Calculated properties

## the gas-phase dissociative electron attachment e⁻ + LuBr3 → LuBr2⁻ + Br
CCSD(T)//ωB97X-D3(BJ) results
remark: not checked against measurements
thermochemical threshold energy at 0 K: 2.59 eV

## the gas-phase dissociative ionization e⁻ + W(CO)2(N2) → W(CO)(N2)⁺ + CO + 2 e⁻
PBE0-D3(BJ)//ωB97X-D3(BJ) results
remark: not checked against measurements
thermochemical threshold energy at 0 K: 9.66 eV